NaCl-type BaTe, geometry from r2SCAN plus rVV10 nonlocal correlation | HLE17 | calculated E_g (direct): 2.81 eV
cubic CuF [No. 216] | HSE06 | V/N: 14.4 Å³/atom
Bi2CdS4 [C2/m], on the r2SCAN+rVV10 structure | G0W0@r²SCAN, plus r²SCAN's shift by spin-orbit coupling | calculated E_g (direct): 1.74 eV
spinel ZnCr2Se4 | optB86b-vdW | lattice parameter a: 10.517 Å [measured: a = 10.443 Å (cubic)]